DFT results

According to TM, Ba2GeAl (R3m) has an energy of formation of -0.39 eV per atom.